TmNi₆Ge₆ in Immm; r²SCAN, for the best-conducting or the mean polarisation (remark: above a zero of ε1 at 1.73 eV that is too damped to count); lowest plasmon energy for the electric field along the most conductive direction or averaged over directions: 18.29 eV